| formula | space group | method | remark | result |
|---|---|---|---|---|
| ScIn<sub>2</sub>AlO<sub>6</sub> | R3, no. 146 | r2SCAN | signs depend on the cell's orientation | e11 coefficient -0.01 C/m2; e14 coefficient -0.09 C/m2; e15 coefficient -0.28 C/m2; e22 coefficient -0.02 C/m2; e31 coefficient -0.37 C/m2; e33 coefficient -1.55 C/m2 |
| rhombohedral potassium iodate | R3m, no. 160 | r2SCAN | signs depend on the cell's orientation | e15 coefficient -0.97 C/m2; e22 coefficient 0.05 C/m2; e31 coefficient -0.62 C/m2; e33 coefficient -1.46 C/m2 |
| Cu<sub>2</sub>InGaS<sub>4</sub> | I-4, no. 82 | r2SCAN | signs depend on the cell's orientation | e14 coefficient -0.18 C/m2; e15 coefficient 0.00 C/m2; e31 coefficient -0.02 C/m2; e36 coefficient -0.22 C/m2 |
| Cu<sub>2</sub>GeO<sub>3</sub> | Cc, no. 9 | r2SCAN | signs depend on the cell's orientation | e11 coefficient 0.60 C/m2; e12 coefficient 0.30 C/m2; e13 coefficient 0.33 C/m2; e15 coefficient -0.17 C/m2; e24 coefficient -0.41 C/m2; e26 coefficient 0.01 C/m2 |
| sodium orthothiostannate | P-42<sub>1</sub>c, no. 114 | r2SCAN | signs depend on the cell's orientation | e14 coefficient 0.18 C/m2; e36 coefficient 0.09 C/m2 |
| ZnIn<sub>3</sub>AsTe<sub>4</sub> | P1, no. 1 | r²SCAN+rVV10 and r²SCAN | signs depend on the cell's orientation | e21 coefficient -0.03 C/m2; e22 coefficient -0.03 C/m2; e23 coefficient -0.04 C/m2; e24 coefficient 0.00 C/m2; e25 coefficient 0.07 C/m2; e26 coefficient -0.08 C/m2 |
| Sr<sub>3</sub>AlSbO<sub>7</sub> | I4mm, no. 107 | r2SCAN | signs depend on the cell's orientation | e15 coefficient -0.40 C/m2; e31 coefficient -0.04 C/m2; e33 coefficient -1.90 C/m2 |
| Y3NiAlS7 | P63 | r²SCAN and HSE06 | signs depend on the cell's orientation | e14 coefficient 0.01 C/m2; e15 coefficient 0.10 C/m2; e31 coefficient -0.07 C/m2; e33 coefficient -0.88 C/m2 |
| BaAu2GeS4 | I222 | r²SCAN+rVV10 and r²SCAN | signs depend on the cell's orientation | e14 coefficient 0.08 C/m2; e25 coefficient -0.19 C/m2; e36 coefficient -0.09 C/m2 |
| NiW<sub>3</sub>(PO<sub>4</sub>)<sub>6</sub> | P1, no. 1 | r²SCAN+U and HSE06 | signs depend on the cell's orientation | e11 coefficient -0.07 C/m2; e12 coefficient 0.07 C/m2; e13 coefficient 0.01 C/m2; e14 coefficient -0.15 C/m2; e15 coefficient 0.05 C/m2; e16 coefficient 0.05 C/m2 |
| Sr<sub>2</sub>CaP<sub>2</sub> | Cmc2<sub>1</sub>, no. 36 | r²SCAN+rVV10 and r²SCAN | signs depend on the cell's orientation | e15 coefficient 0.26 C/m2; e24 coefficient -0.07 C/m2; e31 coefficient 0.23 C/m2; e32 coefficient -0.13 C/m2; e33 coefficient 0.10 C/m2 |
| HgAsP | P3m1, no. 156 | r²SCAN+rVV10 and r²SCAN | signs depend on the cell's orientation | e15 coefficient 0.05 C/m2; e22 coefficient -0.05 C/m2; e31 coefficient -0.05 C/m2; e33 coefficient 0.13 C/m2 |
| Ag2Nb4O11 | Cc | r2SCAN | signs depend on the cell's orientation | e31 coefficient -0.87 C/m2; e32 coefficient 0.45 C/m2; e33 coefficient 5.21 C/m2; e35 coefficient 0.09 C/m2 |
| CsClO3 | R3m | r2SCAN | signs depend on the cell's orientation | e15 coefficient -0.09 C/m2; e22 coefficient 0.03 C/m2; e31 coefficient -0.07 C/m2; e33 coefficient -0.10 C/m2 |
| half-Heusler ZrRuTe | - | r2SCAN | signs depend on the cell's orientation | e14 coefficient -0.70 C/m2 |
| Al<sub>7</sub>BN<sub>8</sub> | Cm, no. 8 | r2SCAN | signs depend on the cell's orientation | e11 coefficient -1.39 C/m2; e12 coefficient 0.44 C/m2; e13 coefficient 0.49 C/m2; e15 coefficient 0.02 C/m2; e24 coefficient 0.39 C/m2; e26 coefficient 0.05 C/m2 |
| Ag<sub>2</sub>InBSe<sub>4</sub> | I-4, no. 82 | r2SCAN | signs depend on the cell's orientation | e14 coefficient -0.47 C/m2; e15 coefficient -0.03 C/m2; e31 coefficient -0.10 C/m2; e36 coefficient 0.01 C/m2 |
| TiP<sub>2</sub>S<sub>6</sub> | R3, no. 146 | r²SCAN+rVV10 and r²SCAN | signs depend on the cell's orientation | e11 coefficient 0.00 C/m2; e14 coefficient 0.05 C/m2; e15 coefficient 0.04 C/m2; e22 coefficient 0.03 C/m2; e31 coefficient -0.01 C/m2; e33 coefficient 0.01 C/m2 |
| Cs<sub>2</sub>LiPO<sub>4</sub> | Cmc2<sub>1</sub>, no. 36 | r2SCAN | signs depend on the cell's orientation | e15 coefficient 0.01 C/m2; e24 coefficient 0.04 C/m2; e31 coefficient -0.07 C/m2; e32 coefficient -0.04 C/m2; e33 coefficient -0.04 C/m2 |
| CrSnMoO<sub>6</sub> | P4<sub>2</sub>nm, no. 102 | r²SCAN+U and HSE06 | signs depend on the cell's orientation | e15 coefficient 0.20 C/m2; e31 coefficient 0.05 C/m2; e33 coefficient -0.22 C/m2 |
| LiAlAs<sub>2</sub>O<sub>7</sub> | C2, no. 5 | r2SCAN | signs depend on the cell's orientation | e14 coefficient -0.74 C/m2; e16 coefficient 0.32 C/m2; e21 coefficient 0.12 C/m2; e22 coefficient -0.52 C/m2; e23 coefficient -0.13 C/m2; e25 coefficient -0.36 C/m2 |
| Ca2AlRhO5 | Cmc21 | r2SCAN | signs depend on the cell's orientation | e15 coefficient 0.62 C/m2; e24 coefficient 0.09 C/m2; e31 coefficient 0.47 C/m2; e32 coefficient -0.12 C/m2; e33 coefficient 1.71 C/m2 |
| C6H16Cl2N2O3 | P21 | r²SCAN+rVV10 and r²SCAN | signs depend on the cell's orientation | e14 coefficient 0.03 C/m2; e16 coefficient -0.04 C/m2; e21 coefficient -0.14 C/m2; e22 coefficient 0.06 C/m2; e23 coefficient 0.04 C/m2; e25 coefficient 0.01 C/m2 |
| Ba2GeS5 | Cm | r²SCAN+rVV10 and r²SCAN | signs depend on the cell's orientation | e11 coefficient 0.29 C/m2; e12 coefficient 0.26 C/m2; e13 coefficient 0.11 C/m2; e15 coefficient 0.03 C/m2; e24 coefficient 0.20 C/m2; e26 coefficient -0.41 C/m2 |
| CsNa2Be6(BO3)5 | C2 | r2SCAN | signs depend on the cell's orientation | e34 coefficient 0.00 C/m2; e36 coefficient -0.01 C/m2 |
| GaCrTeO<sub>6</sub> | P4<sub>2</sub>nm, no. 102 | r²SCAN+U and HSE06 | signs depend on the cell's orientation | e15 coefficient 0.04 C/m2; e31 coefficient 0.04 C/m2; e33 coefficient -0.05 C/m2 |
| MgZnS<sub>2</sub> | R3m, no. 160 | r2SCAN | signs depend on the cell's orientation | e15 coefficient 0.15 C/m2; e22 coefficient 0.15 C/m2; e31 coefficient 0.12 C/m2; e33 coefficient -0.24 C/m2 |
| MgInAlTe<sub>4</sub> | I-4, no. 82 | r²SCAN+rVV10 and r²SCAN | signs depend on the cell's orientation | e14 coefficient 0.11 C/m2; e15 coefficient 0.02 C/m2; e31 coefficient -0.01 C/m2; e36 coefficient 0.15 C/m2 |
| wurtzite gallium monophosphide | P6<sub>3</sub>mc, no. 186 | r2SCAN | signs depend on the cell's orientation | e15 coefficient 0.02 C/m2; e31 coefficient 0.03 C/m2; e33 coefficient -0.21 C/m2 |
| BaSr<sub>3</sub>Si<sub>2</sub> | Pmc2<sub>1</sub>, no. 26 | r2SCAN | signs depend on the cell's orientation | e15 coefficient 0.27 C/m2; e24 coefficient -0.07 C/m2; e31 coefficient 0.05 C/m2; e32 coefficient -0.20 C/m2; e33 coefficient 0.23 C/m2 |
| chalcopyrite GaAlN<sub>2</sub> | - | r2SCAN | signs depend on the cell's orientation | e14 coefficient 0.44 C/m2; e36 coefficient 0.41 C/m2 |
| CaVSi2O7 | C2 | r²SCAN+U and HSE06 | signs depend on the cell's orientation | e34 coefficient -0.95 C/m2; e36 coefficient 0.09 C/m2 |